* RuPtP (F$\bar{4}$3m): r²SCAN bulk resistivity at room temperature 4.8 μΩ·cm
* TiAgZnCd (P4mm): r²SCAN bulk resistivity at room temperature 19.5 μΩ·cm